First-principles data

formula; space group; system; theory; remark; result
BiPSr2Zn; P21/m; -; r²SCAN + SOC; The undoped crystal's own electrons and holes change the coefficient by 10 μV/K or more up to 10¹⁸ per cm³ at 600 K and up to 10¹⁹ at 900 K, and the second set's often at heavier doping and lower temperature too. Those values hang on the gap, and on giving electrons and holes the same relaxation time. r2SCAN usually makes a gap too narrow. HSE06 gives these bands a gap of 0.68 eV; "intrinsic conductivity per unit relaxation time (σ/τ) along the best-conducting principal axis at T = 300 K 0.00087 ×10¹⁸ per Ω m s; intrinsic conductivity per unit relaxation time (σ/τ) along the best-conducting principal axis at T = 600 K 0.20 ×10¹⁸ per Ω m s; intrinsic conductivity per unit relaxation time (σ/τ) along the best-conducting principal axis at T = 900 K 1.5 ×10¹⁸ per Ω m s; undoped σ/τ along the second-best conducting axis at 300 K 0.00021 ×10¹⁸ per Ω m s; undoped σ/τ along the second-best conducting axis at 600 K 0.043 ×10¹⁸ per Ω m s; undoped σ/τ along the second-best conducting axis at 900 K 0.29 ×10¹⁸ per Ω m s"
CBTSe; Ama2; -; r²SCAN+rVV10 and r²SCAN; -; "wavenumber of the most intense infrared band 116 cm⁻¹; highest infrared intensity among the vibrational modes 120 km/mol; IR intensity summed over all modes 1012 km/mol; ωLO,max 248 cm⁻¹"
dihafnium sulfide; P63/mmc; at 600 kelvin; r2SCAN; -; "median phonon mean free path for heat conduction 46 nm; median heat-carrier speed 1.8 km/s; κ-weighted median phonon relaxation time 23 ps"
Ba2IrO4; I41/acd; -; r2SCAN; -; "shortest Ir–O distance 2.01 angstrom; shortest Ba–O distance 2.67 angstrom"
GeHgSe; P3m1; -; HSE06 + SOC; -; "intrinsic carrier concentration at 300 K 3.1e+17 per cm³; intrinsic carrier concentration at 600 K 5.8e+18 per cm³; intrinsic carrier concentration at 900 K 2e+19 per cm³"
orthorhombic calcium bismuth tantalate; -; conduction-band electrons; r²SCAN + SOC; -; maximum power factor divided by relaxation time at 300 K with a Seebeck coefficient magnitude of at least 100 μV/K 4.8 ×10¹⁰ W/(m K² s)
AsGe3P2; C2/m; at 300 kelvin; r²SCAN+rVV10; -; "force from third-order IFCs as % of that from second-order IFCs at classical thermal displacements 15; percentage of the inverse lifetime of heat-carrying phonons due to four-phonon collisions 6; tunnelling contribution as a percentage of thermal conductivity 0.00"
AlCo2SbTa2; I-42d; -; r2SCAN; -; cv at 298 K 0.216 J/g·K
tulameenite (CuFePt2); -; -; PBEsol; -; "current-weighted carrier mean free path ℓ (300 K) 14 nm; absolute value of the transport spin polarization 0.0 %"
GaTiSbO6; P42nm; at 600 K; r2SCAN; -; "phononic part of the thermal conductivity 6.4 W m⁻¹ K⁻¹; lattice thermal conductivity without isotope scattering 6.4 W m⁻¹ K⁻¹; lattice thermal conductivity including grain-boundary scattering (100 nm grains) 4.9 W m⁻¹ K⁻¹; lattice thermal diffusivity αL 1.8 mm²/s; isochoric volumetric heat capacity 3.55 MJ/(m³ K); mode-heat-capacity-weighted average anharmonic linewidth as a percentage of frequency 4.0"
stannite CuZn2InS4; I-42m; -; r2SCAN; -; "C11 101 GPa; C12 63.7 GPa; C13 64.4 GPa; C33 102 GPa; C44 45.2 GPa; C66 42.9 GPa"
phenacite-type lithium molybdate; -; conduction-band electrons; HSE06 + SOC; The electrons are so heavy that they may hop rather than move in bands, which the calculation assumes; "S (900 K, doping 1e+18 cm⁻³) -883 μV/K; S (900 K, doping 1e+19 cm⁻³) -685 μV/K; S (900 K, doping 1e+20 cm⁻³) -486 μV/K; S (900 K, doping 1e+21 cm⁻³) -289 μV/K"